DFT-HSE06 run on trigonal CoAg3C6N6 in P-31m finished: theoretical minimum vertical band gap = 4.981 eV
LAK run on ZrTaW2Ge2 in P4mm, on the lattice of ZrTaV2Ge2 finished: electronic density of states near the Fermi level (within about 0.2 eV) = 0.468 states/eV per atom
r²SCAN-L run on trigonal V2Os in P-3m1 finished: formation enthalpy = -0.41 eV/atom
r²SCAN+rVV10 run on tetragonal Cu2CrS4 in I-42m, P = 8 GPa finished: lowest zone-centre optic mode frequency (negative when imaginary) = 100.4 cm⁻¹
r²SCAN+D3(BJ) run on tetragonal BaSrBiF in P4/nmm finished: formation enthalpy = -2.17 eV/atom
DFT-HSE06 run on AlB2-type WB2 in P6/mmm finished: electronic density of states near the Fermi level (within about 0.2 eV) = 0.397 states/eV per atom, avg. Fermi velocity vF = 8.605 10⁵ m/s
BEEF-vdW run on tetragonal TiNb2Ga in P42/mmc, in the TiNb2Sn lattice finished: electronic density of states near the Fermi level (within about 0.2 eV) = 1.591 states/eV per atom
DFT-PBEsol run on tetragonal Sc3HgGa2 in P4/mmm finished: electronic density of states near the Fermi level (within about 0.2 eV) = 0.633 states/eV per atom, Hill shear modulus = 36.76 GPa, isotropic Young's modulus in the Voigt–Reuss–Hill (VRH) scheme = 96.59 GPa, C11 = 111.8 GPa, C12 = 66.54 GPa, C13 = 80.18 GPa